Computed values

With PBEsol+DMFT, we obtain for a (110) slab of TiMnIrSn (F-43m) (4.4 Å thin film) a largest long-lived d-shell local moment in the paramagnetic state of 3.360 Bohr magnetons and a maximum instantaneous local moment of a d shell of 3.545 Bohr magnetons. Calculations on a titanium-for-vanadium substitution (Ti(V)) in TaVPd6 (P4/mmm) (1 out of 4) with PBEsol+DMFT yield a largest long-lived d-shell local moment in the paramagnetic state of 2.856 Bohr magnetons and a maximum instantaneous local moment of a d shell of 3.095 Bohr magnetons. Calculations on a (001) slab of IrRh8 (I4/mmm) (3.8 Å thin film) with PBEsol+DMFT yield a largest long-lived d-shell local moment in the paramagnetic state of 0.260 Bohr magnetons, a maximum instantaneous local moment of a d shell of 1.337 Bohr magnetons and a quasiparticle mass enhancement 1/Z of 1.311. With PBEsol+DMFT, we obtain for a neutral scandium-on-cobalt antisite defect (Sc(Co)) in ScCoNiGa (F-43m) (32-atom simulation cell) a largest long-lived d-shell local moment in the paramagnetic state of 0.597 Bohr magnetons and a maximum instantaneous local moment of a d shell of 1.474 Bohr magnetons. With PBEsol+DMFT, we obtain for SrCo4O8 (R-3m) a largest long-lived d-shell local moment in the paramagnetic state of 0.646 Bohr magnetons and a maximum instantaneous local moment of a d shell of 1.412 Bohr magnetons. Calculations on a neutral interstitial copper atom (Cu(i)) in RbCrSe2 (R3m) (28-atom simulation cell) with PBEsol+DMFT yield a largest long-lived d-shell local moment in the paramagnetic state of 3.471 Bohr magnetons and a maximum instantaneous local moment of a d shell of 3.644 Bohr magnetons. With PBEsol+DMFT, we obtain for FeCo2B (Pna21) a largest long-lived d-shell local moment in the paramagnetic state of 1.369 Bohr magnetons, a maximum instantaneous local moment of a d shell of 2.140 Bohr magnetons and a quasiparticle mass enhancement 1/Z of 2.263. With PBEsol+DMFT, we obtain for a nickel-for-chromium substitution (Ni(Cr)) in NaCrSe2 (P-3m1) (1 out of 9) a largest long-lived d-shell local moment in the paramagnetic state of 3.233 Bohr magnetons and a maximum instantaneous local moment of a d shell of 3.431 Bohr magnetons. With PBEsol+DMFT, we obtain for V8N (P42/mnm) a largest long-lived d-shell local moment in the paramagnetic state of 0.234 Bohr magnetons, a maximum instantaneous local moment of a d shell of 1.908 Bohr magnetons and a quasiparticle mass enhancement 1/Z of 1.343. With PBEsol+DMFT, we obtain for Cs2V5O13 (I4mm) a largest long-lived d-shell local moment in the paramagnetic state of 0.828 Bohr magnetons and a maximum instantaneous local moment of a d shell of 1.611 Bohr magnetons. With PBEsol+DMFT, we obtain for a neutral Se vacancy (site 3 of 3) in WMo3Se3Te5 (P1) (24-atom cell) a largest long-lived d-shell local moment in the paramagnetic state of 0.066 Bohr magnetons and a maximum instantaneous local moment of a d shell of 1.804 Bohr magnetons. With PBEsol+DMFT, we obtain for a lutetium-for-niobium substitution (Lu(Nb)) in C15 NbCo2 (Fd-3m) (1 out of 8) a largest long-lived d-shell local moment in the paramagnetic state of 0.334 Bohr magnetons and a maximum instantaneous local moment of a d shell of 1.769 Bohr magnetons.